Computed values

BaSrZnN2 (I4mm) / r2SCAN / average Ba vibrational frequency ωav: 103 cm⁻¹ / average Sr vibrational frequency ωav: 111 cm⁻¹ / average Zn vibrational frequency ωav: 182 cm⁻¹ / average N vibrational frequency ωav: 361 cm⁻¹
Tb₃Si₂O₆Cl₅ (C2/m, #12) / r2SCAN (remark: 4f levels left out) / calculated lowest direct bandgap: 5.30 eV
Pt₂In₃ (P3̄m1, #164), Pt 4f level, reference: platinum, in space group 225 / r2SCAN / binding energy relative to the Fermi level: 71.93 eV / XPS chemical shift: 0.86 eV / initial-state shift: 0.08 eV / final-state relaxation component of ΔBE: 0.78 eV
Ca4CeN4 (C2/m), at 300 K / r2SCAN / phonon thermal conductivity along the a axis: 3.7 W/mK / κph ∥ b: 6.0 W/mK / κph ∥ c: 3.7 W/mK
ferroelectric orthorhombic HfO₂ / r2SCAN / square root of the per-axis mean-square displacement (MSD) of Hf at 298 K: 0.052 Å / square root of the per-axis mean-square displacement (MSD) of O at 298 K: 0.068 Å
Gd₂Si₂O₇ (P4₁2₁2, #92), temperature: 600 K / r2SCAN / force from third-order IFCs as % of that from second-order IFCs at classical thermal displacements: 19 / 4ph percentage of the scattering rate of heat-carrying modes: 8 / coherence contribution to lattice thermal conductivity in percent: 23
YInSe2 (R-3m) / r²SCAN+SOC (remark: The undoped crystal's own electrons and holes change the coefficient by 10 μV/K or more up to 10¹⁸ per cm³ at 900 K, and the second set's often at heavier doping and lower temperature too. Those values hang on the gap, and on giving electrons and holes the same relaxation time. r2SCAN usually makes a gap too narrow. HSE06 gives these bands a gap of 1.15 eV) / undoped a-axis Seebeck coefficient at 600 K: 27 μV/K / undoped a-axis Seebeck coefficient at 900 K: 0 μV/K / intrinsic Seebeck coefficient along the c axis at 600 K: 737 μV/K / intrinsic Seebeck coefficient along the c axis at 900 K: 489 μV/K
HoAsSe (Pnma, #62) / r2SCAN / square root of the per-axis mean-square displacement (MSD) of Ho at 298 K: 0.076 Å / square root of the per-axis mean-square displacement (MSD) of As at 298 K: 0.082 Å / square root of the per-axis mean-square displacement (MSD) of Se at 298 K: 0.075 Å
Lu₃RuO₇ (Amm2, #38), temperature: 600 K / r2SCAN / 50% thermal conductivity accumulation frequency: 50 cm⁻¹ / 90% thermal conductivity accumulation frequency: 264 cm⁻¹
Li₃BS₃ (Pnma, #62) / r2SCAN / heat of formation: -1.2 eV per atom
α-Y₂NCl₃, temperature: 300 K / r2SCAN / 50% thermal conductivity accumulation frequency: 79 cm⁻¹ / 90% thermal conductivity accumulation frequency: 475 cm⁻¹
YPd₂F₈ (C2/m, #12) / r2SCAN (remark: has imaginary modes; may be too low, without LO-TO splitting) / phonon cutoff frequency: 619 cm⁻¹